vdW-DF2 gives Cr3Hf2Ta3C8 (space group P2/m) a density of states within about 0.4 eV of the Fermi level of 0.486 states/eV per atom, a spin polarisation near the Fermi level of 30.22 % and a largest spin moment on one atom of 1.824 μB.
PBEsol predicts that NaBaAgHfS4 (space group I-4) has a mean electron effective mass of 1.03 electron masses.